First-principles data

addition MoO2Br2(g) + SiH4(g) → Mo(SiH3O)(OH)Br2(g)
functional: transition-state theory with Eckart tunneling on ωB97M-V//ωB97X-D3(BJ)
remark: not checked against measurements; needs a change of spin, so may be far slower; may be far slower at low pressure; a path in another spin may be far faster
log10 of the reaction probability per collision (100 °C, singlet path, high-pressure limit): -29.2
log10 of the reaction probability per collision (200 °C, singlet path, high-pressure limit): -24.1
log10 of the reaction probability per collision (300 °C, singlet path, high-pressure limit): -20.7
log10 of the reaction probability per collision (400 °C, singlet path, high-pressure limit): -18.3

diffusion of the interstitial N in bulk CsCl-type NiAl
functional: DFT (r2SCAN)
remark: not checked against measurements
migration barrier: 0.54 eV

RuAl(110) (clean surface), surface Al atom (bonded to 6 Ru and 2 Al, and to Hf of the adsorbate; 0.3 Å below the adsorbate-free surface's top heavy atom) beside intact adsorbed HfCl4, coverage 1.00 × 10¹⁴ cm⁻²
functional: RPBE ΔSCF on r²SCAN+rVV10 geometries
remark: its lab check passed, but had no case like this; its calibration, in a metal, may not carry over; at best metastable, as a reacted form is lower
core-level Al 2p3/2 binding energy (from the Fermi level, calibrated to one measured line): 71.28 eV

tetragonal Hf0.5Zr0.5O2 (P42/nmc), film constrained in plane to the (101) net of the polar phase, biaxially strained by -1%, own lowest-energy orientation, alloy modeled by one Hf16Zr16O64 SQS
functional: r²SCAN+rVV10
volume per cation site: 32.94 Å³
mean in-plane stress (positive if tensile): -3.9 GPa

a free-standing (-111) film of 8 cation layers cut from monoclinic (P21/c) ZrO2, in-plane lattice relaxed, with areas as cut, bare
functional: r²SCAN+rVV10
remark: not checked against measurements
mean bond length in cation layer 1 (counted from the surface, mean of both faces): 2.119 Å
mean bond length in cation layer 2 (counted from the surface, mean of both faces): 2.140 Å
mean bond length in cation layer 3 (counted from the surface, mean of both faces): 2.139 Å
mean bond length in cation layer 4 (counted from the surface, mean of both faces): 2.140 Å

gas-phase reaction CO → C + O
functional: a collision-limit estimate on PBE0-D3(BJ) with Lindemann falloff
remark: not checked against measurements
log10 of an upper bound on the rate constant in s⁻¹ (300 °C, in 100 Pa of N2): -89.1

gas-phase negative ion formation via e⁻ + SiCl2Br → SiClBr⁻ + Cl
functional: ωB97M-V//ωB97X-D3(BJ)
remark: not checked against measurements
thermochemical threshold energy at 0 K: 1.51 eV

near-interface Si dangling bond backed by three Si, HfO2 on Si(001), 0.6 Å into the Si from interface 1, the upper (001) face of Si against HfO2, total charge +1, reaction: among the atoms of Si-H + H on an anion, a step that breaks Si-H and O-H and forms Si-H and O-H
functional: DFT (r2SCAN)
remark: one path at one site in one model; a more direct path may be much lower; the end is hardly a minimum; the end differs between HSE06 and r2SCAN; the same calculation in HSE06 missed its lab check
reverse barrier: 0.02 eV

substitutional Mn on the Hf site in freestanding 1T-HfSe2 monolayer
functional: hybrid DFT (HSE06)
remark: such sites, shapes and spins missed their lab check
net spin moment (charge 0): 3 μB
distance from the Mn atom to its nearest neighbour, Se (charge 0): 2.56 Å
Bader charge of the Mn atom (charge 0): 1.19 e
net spin moment (charge -1): 4 μB
distance from the Mn atom to its nearest neighbour, Se (charge -1): 2.57 Å
Bader charge of the Mn atom (charge -1): 1.21 e

amorphous-phase Ta45Si30N25, generated by melt quenching
functional: r²SCAN on PBEsol geometries
remark: a learned potential made the glass
rough share of the projected density of states at the Fermi level (on Ta): 85 %
rough share of the projected density of states at the Fermi level (on Si): 8 %
rough share of the projected density of states at the Fermi level (on N): 7 %

InGaZnO4 in the amorphous state, O atom (bonded to 1 In and 3 Zn; 3.00 Å from the defect) at interstitial H (charge -1; as H on metal; nearest metals Zn at 1.7 Å, Zn at 1.7 Å, Ga at 2.2 Å, In at 2.8 Å and In at 3.0 Å)
functional: LAK on r²SCAN geometries
remark: such values missed their lab check; a learned potential made the glass; usually not the lowest form at this charge
quadrupole coupling C_Q of ¹⁷O: -1.03 MHz

Ir(111)-(2×2)-O (θ = 1/4, fcc sites), O atom (in CHO; bonded to C, and to Ir of the surface) of reacted HCHO (split into CHO (on Ir and O) and H (on Ir)), coverage 0.98 × 10¹⁴ cm⁻²
functional: PBEsol ΔSCF on r²SCAN+rVV10 geometries
remark: other products may be lower
core-level O 1s binding energy (from the Fermi level, calibrated to one measured line): 531.58 eV

amorphous In-Ga-Zn-O (In:Ga:Zn = 1:2:1), O atom (of a hydroxyl; neighbours Ga at 1.90 Å (which has 4 O), Ga at 1.97 Å (5 O); H at 0.971 Å; 0.97 Å from the defect) at interstitial H (charge +1; as a hydroxyl; nearest metals Ga at 2.4 Å, Ga at 2.4 Å, Zn at 2.4 Å, Ga at 2.7 Å and Zn at 2.8 Å)
functional: r²SCAN with a full core hole
remark: such values missed their lab check; a learned potential made the glass
shift of the onset of the O K-edge absorption (relative to the same atom without the defect): 1.59 eV
shift of the centroid of the O K-edge absorption (relative to the same atom without the defect): 0.90 eV

monoclinic HfO2(001) on amorphous SiO2, Hf atom (bonded to 6 O at 1.94 to 2.58 Å; 2.3 Å from the defect's centre; 1.0 Å into the monoclinic HfO2 from the interface) at an O vacancy (charge 0; 2.6 Å into the monoclinic HfO2 from the interface) in a stack
functional: HSE06 ΔSCF
remark: atoms' shifts narrowly missed their lab check; one small model of the interface; the frozen core made Hf's shifts 21% too large in test molecules
core-level Hf 4f binding-energy shift (relative to the same atom without the defect): -0.45 eV

bare ruthenium(0001), (cyclopentadienyl)tris(dimethylamido)hafnium adsorbed on a full inhibitor layer of pivalic acid (bound by tBuCOOH → C5H9O2* + ½ H2; 3.8 per nm²), less one molecule per cell,, 1.57 nm² periodic slab model
functional: r²SCAN+rVV10
shortest distance from the molecule's H to an inhibitor's H: 2.21 Å
height of the precursor's Hf above the undisturbed layer's top heavy atom: 2.8 Å
net Bader charge of the adsorbed molecule: 0.00 e

O vacancy with 2 Al occupying the place of 2 neighboring Hf in the interfacial region of amorphous HfO2 on amorphous In2O3, at a depth of 1.0 Å in amorphous HfO2 from interface 1
functional: hybrid DFT (HSE06)
remark: one site in one model; a metastable level; this method missed its lab check
transition level above valence band of amorphous In2O3 (+2/+1): 1.49 eV
transition level above valence band of amorphous In2O3 (+1/0): 1.05 eV

one In atom on a substrate-free 1T-SnS2 single layer with an isolated S vacancy in the upper atomic plane of S
functional: HSE06+rVV10 on r²SCAN+rVV10 geometries
remark: not checked against measurements
barrier to pass through the sheet from where it lands (from above): 1.80 eV
barrier to pass through the sheet from where it lands (from below): 2.02 eV
barrier to pass through the sheet from its deepest site: 1.99 eV

GaN(10-10) slab with each top Ga terminated by a single NH2 and each top N by a single H, C atom (in C3H9Si; bonded to 3 H and Si; one of 3 alike) of the adsorbed product of the step N-H* + SiMe3(NMe2) → N-SiMe3* + HNMe2, coverage 1.01 × 10¹⁴ cm⁻²
functional: r²SCAN+rVV10
remark: the product may have lower forms
bond length C-H: 1.09 Å
bond length C-Si: 1.89 Å
height above the adsorbate-free surface's top heavy atom: 1.9 Å

Mo(HCl)N* → MoN* + HCl* on the Mo/N-terminated β-Mo2N(001) surface
functional: r²SCAN+rVV10//rev-vdW-DF2
remark: this method puts whole depositions too far uphill
reaction energy (each species adsorbed separately): 0.34 eV

Si(001)-(2×1) with all other surface sites capped by H, reaction Si2H6(g) → Si2H5* + H* (dissociative adsorption; Si2H5 goes to the Ge atom and H to the Si atom) at the two atoms of one dimer (bare Si and bare Ge), 2.36 nm² simulation cell
functional: transition-state theory on ωB97M-V//r²SCAN+rVV10 with a CCSD(T) cluster correction
remark: r2SCAN+rVV10 missed its lab check on barriers
log10 of the rate of crossing the barrier in s⁻¹ (from the gas at 1 Torr, per free site, 400 °C): 2.6
log10 of the rate of crossing the barrier in s⁻¹ (from the gas at 1 Torr, per free site, 600 °C): 2.4
log10 of the rate of crossing the barrier in s⁻¹ (from the gas at 1 Torr, per free site, 800 °C): 2.4
log10 of the rate of crossing the barrier in s⁻¹ (from the gas at 1 Torr, per free site, 1000 °C): 2.4
log10 of the rate constant of crossing the barrier in s⁻¹ (from the adsorbed state, 400 °C): 9.8
log10 of the rate constant of crossing the barrier in s⁻¹ (from the adsorbed state, 600 °C): 10.4

HfO2(-111) (monoclinic, hydroxylated, 2.3 terminal OH nm⁻² + 2.3 bridging OH nm⁻²), Cl atom (in ClHHfO; bonded to Hf) of the adsorbed product of the step (O)2HfCl2* + H2O → (O)2HfCl(OH)* + HCl (earlier: HfCl4 binds at O-H and loses Cl as HCl, then the grafted group loses Cl as HCl to another O-H), coverage 0.76 × 10¹⁴ cm⁻²
functional: PBEsol ΔSCF on r²SCAN+rVV10 geometries
remark: its lab check passed, but had no case like this; the product may have lower forms
core-level Cl 2p3/2 binding energy (from the vacuum level of the adsorbate-free surface, calibrated to one measured line): 204.29 eV

3C-silicon carbide, Ga_C
functional: r²SCAN with HSE06 band edges
remark: this method missed its lab check on levels
zero phonon line (hole capture at charge -1): 1.80 eV
relaxation energy (hole capture at charge -1): 0.33 eV
mean phonon energy (hole capture at charge -1): 78 meV
lower bound on the Huang Rhys factor (hole capture at charge -1): 4.2
classical barrier to nonradiative capture (hole capture at charge -1): 1.63 eV
emission width at 300 K (hole capture at charge -1): 0.40 eV

bare molybdenum(110), RuO4 adsorbed, 1.12 nm² periodic slab model
functional: transition-state theory on rev-vdW-DF2//r²SCAN+rVV10
remark: this method missed its lab check on desorption
Arrhenius activation energy of molecular desorption (250 °C): 8.03 eV
log10 of the rate constant of molecular desorption in s⁻¹ (150 °C): -78.1
log10 of the rate constant of molecular desorption in s⁻¹ (250 °C): -59.8
log10 of the rate constant of molecular desorption in s⁻¹ (350 °C): -47.4
log10 of the rate constant of molecular desorption in s⁻¹ (450 °C): -38.5

interstitial hydrogen in amorphous indium gallium zinc oxide (In:Ga:Zn = 2:1:3), structure 7, 162 atoms per cell
functional: DD-PBE0
remark: a learned potential made the glass; the activation energy is too high, to judge by measurements
long-range migration barrier from the deepest site (charge +1): 1.21 eV

tetragonal PbTiO3 (P4mm), As on Pb's site
functional: DD-RSH-CAM
remark: a lower state may be missing; this method missed its lab check on levels
emission width at 300 K (hole capture at charge 0): 0.73 eV

HZO (HfZrO4) (Pc, monoclinic), Au hopping between interstitial positions, an ordered alloy, path: the lowest for long-range travel along one line, charge +3
functional: DFT (r2SCAN)
remark: depends on the cell's size; a rival form or path lies close; not checked against measurements
migration volume (positive if pressure raises the barrier): -3.1 Å³
slope of the migration barrier with tensile biaxial strain in the (001) plane: 208 meV/%
slope of the migration barrier with tensile strain under uniaxial stress along [100]: 91 meV/%

elementary step SiF2N(CH3)2* → SiFN(CH3)2* + F* on the Ni-terminated (100) surface of δ-Ni2Si (axes b < a < c)
functional: RPBE//rev-vdW-DF2
activation barrier from the adsorbed reactant: 1.20 eV

bulk ZnO (P63mc), etch reaction ZnO(s) + 2 HCl(g) + N2H4(g) → ZnCl2(N2H4)(g) + H2O(g)
functional: HSE06-D3(BJ)//r²SCAN+rVV10
remark: only r2SCAN+rVV10 has a lab check's verdict
overall reaction energy per atom removed: -1.03 eV

Ni3Sn-type Rh3Mo
functional: LAK
remark: not checked against measurements
ballistic conductance per area (across the (0001) plane): 0.869 ×10¹⁵ S/m²
ballistic conductance per area (across the (10-10) plane): 0.748 ×10¹⁵ S/m²
ballistic conductance per area (across the (11-20) plane): 0.753 ×10¹⁵ S/m²
ballistic conductance per area (across the (10-11) plane): 0.887 ×10¹⁵ S/m²
ballistic conductance per area (mean over all planes): 0.836 ×10¹⁵ S/m²

N/Ti-terminated TiN(100) with adsorbed TiH(NH2)F
functional: rev-vdW-DF2
Ti-H bond length within the adsorbate: 1.81 Å
Ti-N bond length within the adsorbate: 2.04 Å
longest N-H bond length within the adsorbate: 1.03 Å

rhombohedral molybdenum disulphide, N_S, substitutional 3a site bonded to 3 Mo, mean bond length at the site 2.40 Å, atoms exchanged with the pure elemental phases
functional: rev-vdW-DF2 with HSE06 band edges
remark: not checked against measurements
formation energy with Fermi level in mid gap: 1.50 eV
most stable charge with Fermi level in mid gap: -1 e

amorphous In-Ga-Zn-O (In:Ga:Zn = 5:1:3), In atom (bonded to 5 O; 3.59 Å from the defect) at an O vacancy holding one H (charge +1; as H on metal; the missing O was bonded to 3 In and 1 Ga; nearest metals Ga at 1.8 Å, In at 2.2 Å, In at 2.3 Å, In at 2.3 Å and In at 3.4 Å)
functional: HSE06 on r²SCAN geometries
remark: such values missed their lab check, which had only other elements; a learned potential made the glass
quadrupole coupling C_Q of ¹¹⁵In: -368 MHz